corundum-type V2O3 (R-3c), Mg substituting for V, 6.25% Mg
functional: PBEsol
near-Fermi-level density of states (DOS, window half-width ≈ 0.4 eV): 0.544 states/eV per atom
spin polarization P close to the Fermi level: 30.48 %
net magnetic moment of the simulation cell (spin only): 15.96 μB
maximum site-projected spin moment: 0.977 μB

Fe4CoPd2Ni (P4mm), (110) surface, 7.5 Å film
functional: r²SCAN
magnetization M: 1.9 μB per atom

Y3PtAu2In3 (P-62m), (10-10) surface, 13.3 Å film
functional: vdW-DF3-opt1
remark: doubtful: it includes the strain energy of another functional's geometry
specific surface energy: 1.5 J m⁻²

orthorhombic Y-Ga compound Y3Ga (Cmmm, No. 65)
functional: r²SCAN
near-Fermi-level density of states (DOS, window half-width ≈ 0.4 eV): 1.062 states/eV per atom
modulus of rigidity (Hill average): 28.26 GPa
Young's modulus (Voigt–Reuss–Hill average): 71.21 GPa
polycrystalline Poisson's ratio ν (Hill average): 0.260
aggregate compressional wave velocity VP: 4.207 km s⁻¹
polycrystalline shear wave velocity: 2.396 km s⁻¹